DFT results

Ba3Bi2O9W (#165) by DFT-r2SCAN => density of states effective mass for electrons 2.4 m_e, effective density of states in the conduction band at 300 K 9.3e+19 cm^-3, energy difference between the first and second conduction bands 0.00 eV, effective mass of holes 0.43 m_e, hole DOS effective mass 0.47 m_e, effective density of states in the valence band at 300 K 8.1e+18 cm^-3
IrTa (#51) by DFT-r2SCAN => Ta–Ir nearest-neighbor distance 2.75 Å
BaYZn4 (#191) by DFT-r2SCAN => barium electric field gradient (Vzz) -13.2 ×10²¹ V/m², EFG asymmetry (Ba) 0.00, abs(CQ) for Ba 75.2 MHz, highest Ba NQR frequency 37.6 MHz, yttrium electric field gradient (Vzz) 4.01 ×10²¹ V/m², EFG asymmetry (Y) 0.00
CrPtTi2 (#123) by DFT-r2SCAN => magnetic moment at the Ti site -0.35 μB, magnetic moment at the Cr site 1.22 μB
ScPd2Ge3 (I4/mmm) by DFT-r2SCAN => volume 17.7 A^3/atom
BaCrUO6 (C2) by r2SCAN+U shifted to the HSE06 gap => principal index of refraction at λ = 589 nm with vibration direction 24° from c 1.96, refractive index for 589 nm light polarised at an angle of 25° to the a-axis 2.23, refractive index along the b axis at 589 nm 2.27
NiSrZn11 (#12) by DFT-r2SCAN => strontium electric field gradient (Vzz) 2.71 ×10²¹ V/m², EFG asymmetry (Sr) 0.87, abs(CQ) for Sr 20.0 MHz, highest Sr NQR frequency 3.12 MHz, nickel electric field gradient (Vzz) -1.00 ×10²¹ V/m², EFG asymmetry (Ni) 0.21
CsTlTiSe3 (C2/m) by DFT-HSE06 => theoretical Eg (direct) 2.22 eV, theoretical band gap with SOC 2.16 eV, theoretical smallest direct gap including spin–orbit coupling (SOC) 2.21 eV